| compound | system | method | remark | overall barrier (largest rise from any state to a later one, desorption included) [eV] |
|---|---|---|---|---|
| amorphous SiO<sub>2</sub> with 4.1 OH groups per square nanometer | reaction O-H* + O-SiH2(NHtBu)* → (O)2SiH2* + tBuNH2 (later ligand exchange; following O-H* + SiH2(NHtBu)2 → O-SiH2(NHtBu)* + tBuNH2; the grafted Si is bonded to one O of the surface), 1.45 nm² cell | ωB97M-V//r²SCAN+rVV10 | r2SCAN+rVV10 missed its lab check on barriers; may be largely strain; one patch of a glass that a learned potential made; the path ends above the lowest product, and the step's own rise may be far lower | 0.82 |